DFT results

Ba$_{2}$Mn$_{2}$FeCoP$_{4}$ (#21); r2SCAN meta-GGA (remark: doubtful: the cells may be in different spin or electronic states, so their differences needn't come from the stated change); density: 5.755 g/cm³; mean distance to the nearest neighbour: 2.424 Å; mean distance from Fe to its 4 nearest neighbours: 2.188 Å
AuAgIn$_{3}$Sn (#25), at 1.5 gigapascals; HISS; calculated band gap: 0.00 eV
NbSi (#198); r2SCAN meta-GGA; volume: 16.0 Å³/atom
TaNb5In2 (I4/mmm); r²SCAN+SOC; density of states within about 0.2 eV of the Fermi level: 0.565 states/eV per atom